DD-r²SCAN gives the scandium-vacancy pair (Sc(Hf)–Vac(O)) in monoclinic HfO2 in P21/c, #14 (on the O site with 3 Hf neighbours at a mean 2.08 Å, net spin 1 μB at charge +2 and 0 μB at charge +1) a mass-weighted displacement ΔQ between the charge states (+2/+1) of 3.27 amu^½ Å and a largest displacement of an atom between the charge states (+2/+1) of 0.25 Å.